formula	space group	theory	result
Cu2PtIn	I4/mmm, tetragonal	GGA-PBEsol	formation energy -0.18 eV per atom
Zr4SnC2As	P-6m2, hexagonal	PET-OMAD-S (machine-learned potential)	Voigt–Reuss–Hill shear modulus 81.41 GPa; E_Hill 204.1 GPa; elastic stiffness coefficient c11 224.8 GPa; elastic stiffness coefficient c12 83.29 GPa; elastic stiffness coefficient c13 97.60 GPa; elastic stiffness coefficient c33 235.8 GPa